DFT results

Within binary-encounter-Bethe (BEB) theory on Hartree-Fock orbitals with an ωB97M-V threshold, gaseous Cu(PF3) (name: (trifluorophosphine)copper) (remark: not checked against measurements; Hartree-Fock's electronic state may differ from DFT's) is found to have a Maxwellian electron-impact ionization rate coefficient at Te = 2 eV of 1.1e-15 m³/s, a Maxwellian electron-impact ionization rate coefficient at Te = 3 eV of 4.4e-15 m³/s, a Maxwellian electron-impact ionization rate coefficient at Te = 5 eV of 1.6e-14 m³/s and a Maxwellian electron-impact ionization rate coefficient at Te = 10 eV of 5.9e-14 m³/s.
the gas-phase ion-pair formation e⁻ + Hdmpd → (CH3)2CCHCCH2⁺ + CH3⁻ + e⁻ (parent molecule: 2,4-dimethyl-1,3-pentadiene) was studied in PBE0-D3(BJ)//ωB97X-D3(BJ) (remark: not checked against measurements), where its thermodynamic threshold energy at 0 K equals 10.22 eV.
antipolar Pbca ZrO2 co-doped with 6.25% Y and 3.12% Ce on the cation sublattice and charge-compensated by 1.56% vacancies on the O sublattice (stress-free, one quasi-random Zr29Y2CeO63 cell) was studied in r²SCAN+rVV10 (remark: not checked against measurements), where its E − E_Pca2_1 equals -5.6 meV per formula unit.
ZrO2:Lu (18.8 cat%) in the monoclinic P21/c phase with compensating V_O on 4.69% of sites (stress-free, one quasi-random Zr26Lu6O61 cell) was studied in DFT-LDA (remark: not checked against measurements; the polar phase is strongly distorted; the monoclinic phase is strongly distorted), where its E − E_Pca2_1 equals -15.9 meV per formula unit.
An I atom (bonded to Si of the surface) of reacted TiI4 (split into I3Ti (on Si) and I (on Si)) on Si(100)-p(2×2) (clean, buckled dimers) (coverage 0.85 per nm²) was studied in PBEsol ΔSCF on r²SCAN+rVV10 geometries (remark: not checked against measurements; other products may be lower), where its core-level I 3d5/2 binding-energy shift (relative to I bonded to Ti in gaseous titanium tetraiodide) equals -1.80 eV.
Within HSE06-D3(BJ)//r²SCAN+rVV10, the reaction SiHCl3(g) → SiHCl2* + Cl* (dissociative adsorption; SiHCl2 goes to the C atom and Cl to the Si atom) at an atom of a step's edge and a top atom bonded to it (bare C and bare Si) on 4H-SiC(0001) with bilayer-height steps and H termination away from the reaction site (2.62 nm² cell) (remark: not checked against measurements) is found to have an adsorption energy before reaction, E(adsorbed) − E(separated) of -0.81 eV and an energy of reaction, from isolated reactants to product of -2.96 eV.
Within HSE06 on r²SCAN geometries, an O atom (bonded to 1 Ga and 3 Zn at 1.83 to 2.15 Å) in amorphous InGaZnO4 with a low mass density of 5.24 g cm⁻³ (defect-free, quenched sample 4) (remark: such values missed their lab check; a learned potential made the glass) is found to have a ¹⁷O quadrupolar coupling constant C_Q of 3.44 MHz.
Within ωB97M-V without VV10//ωB97X-D3(BJ), gaseous Ni(C2H4)(CO)3 (name: tricarbonyl(ethylene)nickel) is found to have a molecular dipole moment of 1.63 D.